Simulation summary

a-SiO₂ with 4.1 F atoms/nm², etch step (*O)2SiF2 + CF2(g) → (*O)SiF2-CF2-*O (CF2 inserting into the Si-O back bond), site with one Si initially coordinated to two F (1.56, 1.58 Å) and two O (1.60, 1.61 Å), cleavage of its 1.61 Å bond, 1.45 nm² surface cell by transition-state theory on r2SCAN+rVV10 (remark: this method missed its lab check on barriers; one patch of a glass that a learned potential made; one site of one small amorphous model; the surface is metastable, as it has a lower form) → decadic logarithm of the barrier-crossing frequency per vacant site in s⁻¹ from the gas at 1 Torr and 25 °C -4.3, decadic logarithm of the barrier-crossing frequency per vacant site in s⁻¹ from the gas at 1 Torr and 250 °C -2.1, decadic logarithm of the barrier-crossing frequency per vacant site in s⁻¹ from the gas at 1 Torr and 600 °C -0.7, log₁₀ of the surface reaction rate constant k (s⁻¹) from the adsorbed state at 25 °C 1.8, log₁₀ of the surface reaction rate constant k (s⁻¹) from the adsorbed state at 250 °C 5.8, log₁₀ of the surface reaction rate constant k (s⁻¹) from the adsorbed state at 600 °C 7.9
amorphous Si₂N₂O with NH₂, OH and NH surface densities of 1.7, 3.4 and 3.4 nm⁻², respectively, etch step (*NH)2(*O)SiF + H2O(g) → (*NH)(*O)SiF(OH) + *NH2 (H2O breaking the Si-N back bond), cleaving the 1.71 Å bond of the Si initially bound to F, O, N and N at 1.59, 1.64, 1.69 and 1.71 Å, respectively, 1.18 nm² slab cell by rev-vdW-DF2//r2SCAN+rVV10 (remark: not checked against measurements; its edge-sharing tetrahedra may be unusually reactive; one patch of a glass that a learned potential made; one site of one small amorphous model; the surface is metastable, as it has a lower form) → ΔE (separated reactants → product) -0.90 eV